Computed values

sixth intermediate in the aqueous cleavage of the Si-N bond of Si(OSiH3)(NH2)2-NHSiH3 (a cluster model of silicon oxynitride) by H3PO4 with H3O⁺, 3 further explicit waters, etchant at 1 mol/L, its parts already together, associative path; at this point: adduct / B3LYP-D4/C-PCM / Si–N distance to the leaving group 1.959 Å
reactant complex (RC) of the protolysis Ru(NH2)Cl3(g) + NH3(g) → Ru(NH2)2Cl2(g) + HCl(g), total electron spin 0 / PBE0-D3(BJ)//ωB97X-D3(BJ) (remark: not checked against measurements) / H − H(separated reactants) at 298 K -132.5 kJ/mol
ruthenium monosilicide (RuSi) (#221), point defect Rh_i / r2SCAN / net Bader charge of rhodium -1.29 e / μ(Rh) 0 μ_B / relaxation volume 27.7 Å³ / shortest Rh-Si interatomic distance 2.14 Å / shortest Rh-Ru interatomic distance 2.22 Å
monoclinic HfO2 (P21/c), Ca on Hf's site next to N on O's site, charge 0, spin 1/2, on the O site with 3 Hf at a mean 2.08 Å, about C1 symmetry, nucleus: Hf with 7 O at 2.07 to 2.24 Å and 1 N at 2.28 Å, 2.28 Å from the atom with the most spin / PBEsol on HSE06 geometries (remark: the isotropic part lacks core polarization) / ¹⁷⁷Hf isotropic hyperfine parameter a_iso -8.40 MHz / ¹⁷⁷Hf anisotropic hyperfine parameter b (A∥ = a + 2b) -0.38 MHz
an O vacancy near the interface of nitrided SiO2 on 4H-SiC(11-20), 2.6 Å into the amorphous SiO2 from interface 1, at a site bonded to 2 Si / HSE06 (remark: one site in one model; shallow levels aren't counted) / stable charge state q for all Fermi levels in the 4H-SiC gap 0.00 e
bond-breaking step Ir(CH2CHCH2)(CO)3* → Ir(CH2CHCH)(CO)3* + hydrogen adatom on iridium (211) with a preadsorbed NH density of 7.7 nm⁻², surface cell area 1.82 nm² / harmonic transition-state theory on RPBE//rev-vdW-DF2 (remark: an adsorbed state may be short-lived; it may split as it lands; the barrier may be far too high, as the path may not begin at the reactant's lowest pose; the barrier may be far too high, as the top wasn't joined to the reactant; no saddle, as the path falls straight to the products; may be too fast, as any rise to the separated fragments isn't counted; further bonds break past the saddle) / log10 of the forward rate constant in s⁻¹ at 200 °C 1.3 / log10 of the forward rate constant in s⁻¹ at 300 °C 3.4 / log10 of the forward rate constant in s⁻¹ at 400 °C 4.8
Ga-doped MgZnO2 (Pmc2₁), 6.25% Ga_Zn, 1.3×10²¹ cm⁻³, ordered alloy, periodically repeated neutral dopants, lattice constants fixed at the undoped r2SCAN values / r2SCAN (remark: not checked against measurements) / shift of the Fermi level relative to the conduction band edge due to spin-orbit coupling (rigid-band undoped host, same electron count) 0.000 eV
monoclinic zirconium(IV) oxide (#14), point defect Cd_Zr, overall spin moment 2 μB when the defect charge is +2, 1 μB when it is +1 / HISS (remark: the same atoms are lower as another defect; the host itself traps this carrier about as well; this method missed its lab check) / (+1/+2) charge transition level above the VBM 0.91 eV / (+1/+2) charge transition level below the CBM 5.23 eV